NaBaPbNbO6 [#216]
functional: HSE06 hybrid DFT
mean atomic volume: 14 Å3/atom

InAl5SbAs5 [P3m1]
functional: r2SCAN meta-GGA
mean atomic volume: 25 Å3/atom

Xe [P63/mmc], at 6 GPa
functional: PET-MAD-S 1.6+D3(BJ) (machine-learned potential)
mean atomic volume: 39 Å3/atom

FeCl2F6 [#148], at a pressure of 1.5 GPa
functional: r²SCAN+D3(BJ)
mean atomic volume: 14 Å3/atom

Sr2ZrO2Se2 [#139]
functional: GGA-PBEsol
mean atomic volume: 20 Å3/atom

Ag2ReF6 [#164]
functional: GGA-PBEsol
mean atomic volume: 13 Å3/atom

potassium cyanide (KCN) [#160], at a pressure of 20 GPa
functional: DFT-LDA
mean atomic volume: 12 Å3/atom

URh2Ge2 [I4/mmm]
functional: GGA-PBEsol
mean atomic volume: 17 Å3/atom

Cu2Al5 [#139], -2.25% isotropic strain within the (100) plane
functional: EAM (force field)
mean atomic volume: 14 Å3/atom

WMo5N3 [#156], +1% isotropic strain within the (0001) plane
functional: PET-MAD-S 1.6 (machine-learned potential)
mean atomic volume: 12 Å3/atom

Ti2HfZrRh12 [#139]
functional: PET-OMat-S (machine-learned potential)
mean atomic volume: 15 Å3/atom

C15 CaNi2 [#227]
functional: MACE-MPA-0 (machine-learned potential)
mean atomic volume: 15 Å3/atom

In8P3Sb5 [#21]
functional: r2SCAN meta-GGA
mean atomic volume: 25 Å3/atom

Ni4V2Ge5 [#72]
functional: GGA-PBEsol
mean atomic volume: 13 Å3/atom

ZrNbW4Cr2N4 [I4mm], +2.4% uniaxial strain along [001]
functional: r2SCAN meta-GGA
mean atomic volume: 12 Å3/atom

FeCo9Ni2 [#156]
functional: r2SCAN meta-GGA
mean atomic volume: 11 Å3/atom